Calculated properties

r²SCAN + spin-orbit coupling predicts that Rb2HfO3 [Cmcm] has a SOC-induced valence-band spin splitting of 0.00 meV, a spin-splitting parameter α of the valence band of 0.00 eV Å, an energy separation of the spin-split conduction bands of 0.00 meV and a SOC-induced spin-splitting parameter α (conduction band) of 0.00 eV Å. r²SCAN + spin-orbit coupling predicts that LiSr₂Nb₃O₁₀ [C2, no. 5] has a SOC-induced valence-band spin splitting of 2 meV, an energy separation of the spin-split conduction bands of 0.00 meV and a SOC-induced spin-splitting parameter α (conduction band) of 0.08 eV Å. r²SCAN + spin-orbit coupling gives C₁₉H₁₄Cl₂O₂ [P1̄, no. 2] a SOC-induced valence-band spin splitting of 0.00 meV, a spin-splitting parameter α of the valence band of 0.00 eV Å, an energy separation of the spin-split conduction bands of 0.00 meV and a SOC-induced spin-splitting parameter α (conduction band) of 0.00 eV Å. r²SCAN + spin-orbit coupling predicts that Na₈Sb₂Se [Immm, no. 71] has a SOC-induced valence-band spin splitting of 0.00 meV, a spin-splitting parameter α of the valence band of 0.00 eV Å, an energy separation of the spin-split conduction bands of 0.00 meV and a SOC-induced spin-splitting parameter α (conduction band) of 0.00 eV Å. r²SCAN + spin-orbit coupling predicts that Tl₃ZnCl₅ [I4/mcm, no. 140] has a SOC-induced valence-band spin splitting of 0.00 meV, a spin-splitting parameter α of the valence band of 0.00 eV Å, an energy separation of the spin-split conduction bands of 0.00 meV and a SOC-induced spin-splitting parameter α (conduction band) of 0.00 eV Å. r²SCAN + spin-orbit coupling predicts that C₈H₄Cu₃IN₈ [C2/m, no. 12] has a SOC-induced valence-band spin splitting of 0.00 meV, a spin-splitting parameter α of the valence band of 0.00 eV Å, an energy separation of the spin-split conduction bands of 0.00 meV and a SOC-induced spin-splitting parameter α (conduction band) of 0.00 eV Å. r²SCAN + spin-orbit coupling predicts that NaRaSc(BO₃)₂ [R3̄, no. 148] has a SOC-induced valence-band spin splitting of 0.00 meV, a spin-splitting parameter α of the valence band of 0.00 eV Å, an energy separation of the spin-split conduction bands of 0.00 meV and a SOC-induced spin-splitting parameter α (conduction band) of 0.00 eV Å. r²SCAN + spin-orbit coupling gives quartz-type BPO₄ [P3₁21, no. 152] a SOC-induced valence-band spin splitting of 0.00 meV and an energy separation of the spin-split conduction bands of 0.00 meV. r²SCAN + spin-orbit coupling predicts that TeS2 [C2] has a SOC-induced valence-band spin splitting of 52 meV, an energy separation of the spin-split conduction bands of 75 meV and a SOC-induced spin-splitting parameter α (conduction band) of 0.46 eV Å. r²SCAN + spin-orbit coupling predicts that Rb3TaPoSe3 [R3m] has a SOC-induced valence-band spin splitting of 0.00 meV, an energy separation of the spin-split conduction bands of 5 meV and a SOC-induced spin-splitting parameter α (conduction band) of 0.10 eV Å. r²SCAN + spin-orbit coupling gives CsLi₂Ca₂Br₇ [I4/mmm, no. 139] a SOC-induced valence-band spin splitting of 0.00 meV, a spin-splitting parameter α of the valence band of 0.00 eV Å, an energy separation of the spin-split conduction bands of 0.00 meV and a SOC-induced spin-splitting parameter α (conduction band) of 0.00 eV Å. r²SCAN + spin-orbit coupling predicts that SrCe(PO₄)₂ [C2/m, no. 12] has a SOC-induced valence-band spin splitting of 0.00 meV, a spin-splitting parameter α of the valence band of 0.00 eV Å, an energy separation of the spin-split conduction bands of 0.00 meV and a SOC-induced spin-splitting parameter α (conduction band) of 0.00 eV Å.